Calculated properties

low-density a-InGaZnO4 model with ρ = 5.53 g·cm⁻³, Zn atom (bonded to 4 O at 1.96 to 2.04 Å), defect-free, quenched sample 4
functional: r²SCAN
remark: such values missed their lab check; a learned potential made the glass
⁶⁷Zn quadrupole coupling C_Q (eQV_zz/h): -11.0 MHz
EFG asymmetry parameter η: 0.70